DFT results

compound & symmetry & method & remark & E$_{mix}$ (ref. ZrAg$_{5}$ and HfAg$_{5}$, both P4/mmm) [meV/atom] \\
\hline
HfZrAg$_{10}$ & I4/mmm, No. 139 & rev-vdW-DF2 & doubtful: it includes the strain energy of another functional's geometry & 0.550 \\